Simulation summary

reduced-density amorphous InGaZnO4 (ρ = 5.53 g cm⁻³), O atom (bonded to 1 Ga and 2 Zn; 3.34 Å from the defect) at an O vacancy holding two H (charge 0; as two H on metals; the missing O was bonded to 1 Ga and 2 Zn; nearest metals Zn at 1.7 Å, Ga at 2.2 Å, Zn at 2.6 Å, Zn at 3.3 Å and Ga at 3.7 Å) by r²SCAN (remark: such values missed their lab check; a learned potential made the glass; includes a lasting rearrangement of the glass) => NQCC C_Q for ¹⁷O 5.59 MHz, EFG asymmetry parameter η 0.43
α-cristobalite SiO2(101) with 4.9 single silanols per nm², reaction O-GaMe2* + NH2 → O-GaMe(CH2)* + NH3 (hydrogen abstraction by a radical; following O-H* + GaMe3 → O-GaMe2* + CH4; the grafted Ga is bonded to one O and one OH of the surface), 1.63 nm² cell by HSE06-D3(BJ)//r2SCAN+rVV10 (remark: not checked against measurements) => net energy change from isolated reactants to isolated products -0.30 eV, reaction energy ΔEr before product desorption, referenced to the separated reactants -0.96 eV, desorption energy of the gaseous byproduct 0.66 eV
surface step CCHCHCHCC* + O* → CCCHCHCC* + OH* on the (321) face of molybdenum by non-spin-polarized r2SCAN+rVV10//rev-vdW-DF2 in VASP (remark: the same calculation in rev-vdW-DF2 missed its lab check; these minima needn't be the lowest) => intrinsic forward barrier from the minimum immediately before the transition state 1.296 eV, transition-state energy relative to the local minimum just after it on the reaction path 0.370 eV
beta-Si3N4, C_{N}, -1 charged defect at the 2c N site on the threefold rotation axis by GGA-PBEsol => C self-force constant along the softest principal axis 7.2 eV/Å², intermediate principal value of the onsite force-constant tensor Φii of the carbon atom 44.6 eV/Å², on-site IFC of C (stiffest axis) 44.6 eV/Å²